Computed values

compound & space group & case & method & remark & defect formation energy [eV] \\
\hline
Y2SnC & R-3m & neutral C vacancy, 28-atom cell, from the pure elements & r²SCAN & - & 1.48 \\
W4STe7 & Pm & neutral W interstitial, 24-atom cell, from the pure elements & r²SCAN+rVV10 & - & 3.87 \\
PtSn$_2$TiSe$_8$ & P2/m & neutral V$_{\mathrm{Se}}$ (next to 1 Sn and 2 Ti), 24-atom cell, from the pure elements & HSE06 & doubtful: it includes the strain energy of another functional's geometry & 1.35 \\
SnPdLa & P31m & neutral Pd$_{\mathrm{Sn}}$, 27-atom cell, from the pure elements & TM & doubtful: it includes the strain energy of another functional's geometry & 1.32 \\
MoTa$_7$ & R$\bar{3}$m & neutral Ta$_{\mathrm{Mo}}$, 32-atom cell, Mo-rich & PBEsol & - & 0.38 \\
Cd3InAlO6 & R3m & neutral Cd vacancy (site 1 of 3), 33-atom cell, from the pure elements & AM05 & doubtful: it includes the strain energy of another functional's geometry & 5.01 \\
Rh$_3$Nb$_{13}$ & Amm2 & neutral Rh$_{\mathrm{Nb}}$ (site 1 of 7), 32-atom cell, Nb-rich & r²SCAN & - & 0.56 \\
ordered Ta$_{0.25}$Nb$_{0.75}$As$_{0.125}$P$_{0.875}$ & Amm2 & neutral V$_{\mathrm{Nb}}$ (site 4 of 4), 32-atom cell, from the pure elements & optB88-vdW & doubtful: it includes the strain energy of another functional's geometry & 3.69 \\
ordered Mg$_{0.5}$Zn$_{0.5}$MoN$_2$ & P$\bar{3}$m1 & neutral V$_{\mathrm{N}}$ (next to 3 Mg and 3 Mo), 32-atom cell, from the pure elements & r²SCAN & - & 3.73 \\
Ge$_3$Si$_2$C$_3$ & Fmm2 & neutral V$_{\mathrm{Si}}$, 64-atom cell, from the pure elements & HSE06 & - & 3.02 \\
SnGe14C & P3m1 & neutral Ge vacancy (site 11 of 14), 48-atom cell, from the pure elements & r²SCAN & - & 2.78 \\
Pt$_6$TiMg & P4/mmm & neutral Pt$_{\mathrm{Mg}}$, 32-atom cell, from the pure elements & r²SCAN & - & 2.94 \\